| crystal | space group | theory | result |
|---|---|---|---|
| tetragonal LaNiO2 | No. 123 | r2SCAN+U | ρ_calc 7.19 g/cm^3; energy relative to the most stable decomposition products 230 meV/atom; D(E_F) 0.11 per eV per atom |
| monoclinic K2PdI2Br4 | No. 12 | r2SCAN+rVV10 | magnetic moment 0.00 μB/atom |
| hexagonal MoReN | No. 186 | DFT-r2SCAN | formation energy -0.28 eV/atom |
| orthorhombic TaV2Si | No. 40 | DFT-r2SCAN | volume 14.1 Å3/atom |